Simulation summary

| Formula | Case | Theory | Remark | ¹¹⁵In NQCC (C_Q) [MHz] |
|---|---|---|---|---|
| a-InGaZnO4 | In atom (bonded to 5 O; 3.64 Å from the defect) at interstitial H (charge -1; as a hydroxyl; nearest metals In at 2.5 Å, Ga at 2.6 Å, Ga at 2.7 Å, In at 2.8 Å and Ga at 2.9 Å) | LAK on r2SCAN geometries | such values missed their lab check, which had only other elements; a learned potential made the glass; metals trap two of the electrons, and in HSE06 such forms are almost never as stable as charge +1 | 126 |